| formula | space group | functional | result |
|---|---|---|---|
| monoclinic InGa₃Al₄N₂As₆ | Cm, monoclinic | SevenNet-0 (machine-learned potential) | shear modulus (Hill average) 22.85 GPa; Young's modulus (Hill average) 60.52 GPa; Poisson's ratio (Hill average) 0.324; longitudinal speed of sound in a polycrystal 4.541 km/s; transverse speed of sound in a polycrystal 2.316 km/s; elastic Debye temperature 275.1 K |
| RaO | P63mc | PBEsol | shear modulus (Hill average) 6.45 GPa; Young's modulus (Hill average) 18.31 GPa; energy relative to the rocksalt structure 35.25 meV/atom; Poisson's ratio (Hill average) 0.419; longitudinal speed of sound in a polycrystal 2.518 km/s |